First-principles data

crystal  symmetry  case  method  result  measured
AuSbTe2  Cmmm  -  r2SCAN  lattice constant a 5.961 Å; lattice constant b 8.490 Å; lattice constant c 4.281 Å  -
LaZnSn  P63/mmc  Hf substituting for La (site 1 of 2), 1 in 12  r2SCAN  lattice constant a 4.560 Å; lattice constant c 17.11 Å; mean distance from the doped site to its 12 nearest neighbours 3.414 Å; change in volume per atom -2.341 %  -
Zn3AuPt2Y3  P-62m  -  r2SCAN  lattice constant a 7.317 Å; lattice constant c 3.841 Å; density 9.790 g/cm³; mean distance to the nearest neighbour 2.786 Å; shortest distance between two atoms 2.689 Å  -
molybdic oxide-II  P2_1/m  tin-for-molybdenum substitution, 1/8 substitution  r2SCAN+rVV10  lattice constant a 3.920 Å; lattice constant b 3.702 Å; lattice constant c 7.060 Å; mean distance from the doped site to its 4 nearest neighbours 2.014 Å; change in volume per atom 0.809 %  -
MoTiS2Te2  P-6m2  -  r2SCAN+D3(BJ)  lattice constant a 3.435 Å; lattice constant c 12.87 Å  -
Ni2Co7Fe  P3m1  ruthenium-for-cobalt substitution (site 2 of 7), 14.3% Ru-doped  r2SCAN  lattice constant a 2.521 Å; lattice constant c 20.34 Å; mean distance from the doped site to its 12 nearest neighbours 2.552 Å; change in volume per atom 3.897 %  -
Ga2Ta3Zr  Fmm2  hafnium-for-tantalum substitution (next to 4 Ga, 8 Ta and 3 Zr), 1/18 substitution  r2SCAN  lattice constant a 5.169 Å; lattice constant b 9.102 Å; lattice constant c 8.966 Å; mean distance from the doped site to its 15 nearest neighbours 3.126 Å; change in volume per atom 0.556 %  -
Pt8Co7Fe  C2/m  iridium-for-cobalt substitution (site 4 of 4), 1/21 substitution  r2SCAN  lattice constant a 8.403 Å; lattice constant b 3.802 Å; lattice constant c 13.64 Å; mean distance from the doped site to its 12 nearest neighbours 2.695 Å; change in volume per atom 0.722 %  -
FeSi-type AlPd  -  zinc-for-palladium substitution, 1/16 substitution  r2SCAN  lattice constant a 4.869 Å; mean distance from the doped site to its 13 nearest neighbours 2.801 Å; change in volume per atom 0.278 %  -
Al5CoNb  P4/mmm  -  r2SCAN  lattice constant a 4.036 Å; lattice constant c 6.527 Å  -
TaNb2WS8  Pmm2  -  r2SCAN+D3(BJ)  lattice constant a 3.288 Å; lattice constant b 12.23 Å; lattice constant c 5.712 Å; density 5.836 g/cm³; mean distance to the nearest neighbour 2.438 Å; mean distance from Ta to its 6 nearest neighbours 2.458 Å  -
TiPd3La2Ge4  C222  platinum-for-palladium substitution (5-fold site), 1/9 substitution  r2SCAN  lattice constant a 6.073 Å; lattice constant b 6.074 Å; lattice constant c 10.73 Å; mean distance from the doped site to its 5 nearest neighbours 2.534 Å; change in volume per atom 0.028 %  -
InPt4Hf  P2_1/m  iron-for-platinum substitution (next to 3 Hf, 1 In and 8 Pt), 1/16 substitution  r2SCAN  lattice constant a 3.923 Å; lattice constant b 5.588 Å; lattice constant c 9.791 Å; mean distance from the doped site to its 12 nearest neighbours 2.805 Å; change in volume per atom -0.401 %  -
MoTi3C3N  R3m  fluorine-for-carbon substitution (site 1 of 3), 1/12 substitution  r2SCAN  lattice constant a 3.052 Å; lattice constant c 30.14 Å; mean distance from the doped site to its 6 nearest neighbours 2.356 Å; change in volume per atom 1.336 %  -
BeLa3AlS7  P63  Te substituting for S (site 1 of 3), 1 in 28  r2SCAN  lattice constant a 10.25 Å; lattice constant c 6.039 Å; mean distance from the doped site to its nearest neighbour 2.362 Å; change in volume per atom 1.864 %  -
Cd3MgSeTe3  Pmm2  -  r2SCAN  lattice constant a 4.549 Å; lattice constant b 4.559 Å; lattice constant c 12.72 Å  -
germanium disulphide (GeS2)  P4_2/nmc  tantalum-for-germanium substitution, 1/8 substitution  r2SCAN+D3(BJ)  lattice constant a 3.515 Å; lattice constant c 11.00 Å; mean distance from the doped site to its 4 nearest neighbours 2.280 Å; change in volume per atom 2.147 %  -
Hg3ZnSe2Te2  Pm  S substituting for Te (next to 4 Hg), 1 in 8  r2SCAN  lattice constant a 7.617 Å; lattice constant b 4.366 Å; lattice constant c 7.667 Å; mean distance from the doped site to its 4 nearest neighbours 2.565 Å; change in volume per atom -2.144 %  -
dinickel germanide (Ni2Ge)  P-62m  zinc-for-germanium substitution (site 1 of 2), 1/9 substitution  r2SCAN  lattice constant a 6.573 Å; lattice constant c 2.786 Å; mean distance from the doped site to its 9 nearest neighbours 2.421 Å; change in volume per atom -1.167 %  -
BiAlLa6  P4/mmm  gallium-for-aluminum substitution, 1/4 substitution  r2SCAN  lattice constant a 5.025 Å; lattice constant c 10.06 Å; mean distance from the doped site to its 12 nearest neighbours 3.501 Å; change in volume per atom -0.395 %  -
Sc4InGaN2  P-6m2  -  r2SCAN  lattice constant a 3.248 Å; lattice constant c 14.40 Å  -
In3Cu4ScO8  P2/m  -  r2SCAN  lattice constant a 5.699 Å; lattice constant b 3.283 Å; lattice constant c 11.50 Å  -
TiAl3-type Pt3V  -  iron-for-vanadium substitution, 1/9 substitution  r2SCAN  lattice constant a 3.866 Å; lattice constant c 7.881 Å; mean distance from the doped site to its 12 nearest neighbours 2.764 Å; change in volume per atom -0.067 %  -
antiperovskite SnBa3O  -  arsenic-for-oxygen substitution, 1/8 substitution  r2SCAN  lattice constant a 5.564 Å; mean distance from the doped site to its 6 nearest neighbours 2.985 Å; change in volume per atom 5.464 %  -
ZnCu6Pt  P-6m2  -  r2SCAN  lattice constant a 5.170 Å; lattice constant c 4.234 Å  -
SnAgAsTe3  P2_1/m  aluminum-for-tin substitution, 1/4 substitution  r2SCAN  lattice constant a 8.621 Å; lattice constant b 4.180 Å; lattice constant c 9.888 Å; mean distance from the doped site to its 10 nearest neighbours 3.551 Å; change in volume per atom -1.885 %  -
Zn2Ca2As3  P-1  indium-for-zinc substitution (site 1 of 2), 1/8 substitution  r2SCAN  lattice constant a 4.174 Å; lattice constant b 8.067 Å; lattice constant c 9.834 Å; mean distance from the doped site to its 4 nearest neighbours 2.648 Å; change in volume per atom 2.282 %  -
zinc-blende beryllium selenide  -  -  r2SCAN  lattice constant a 5.168 Å  a = 5.139 Å (sphalerite, 298 K)
ZnCd5S5Se  Cm  arsenic-for-sulfur substitution (site 1 of 5), 20% As-doped  r2SCAN  lattice constant a 15.57 Å; lattice constant b 3.994 Å; lattice constant c 10.10 Å; mean distance from the doped site to its 4 nearest neighbours 2.587 Å; change in volume per atom 1.652 %  -
Zr3S  P1  -  r2SCAN  lattice constant a 5.266 Å; lattice constant b 8.132 Å; lattice constant c 8.132 Å  -
In4Sr3O9  R32  -  HSE06  lattice constant a 5.788 Å; lattice constant c 24.27 Å; density 6.126 g/cm³; mean distance to the nearest neighbour 2.212 Å; mean distance from Sr to its 3 nearest neighbours 2.492 Å  -
PdTa5  Cmmm  -  r2SCAN  lattice constant a 4.679 Å; lattice constant b 13.52 Å; lattice constant c 3.312 Å; density 16.03 g/cm³; mean distance to the nearest neighbour 2.791 Å; shortest distance between two atoms 2.775 Å  -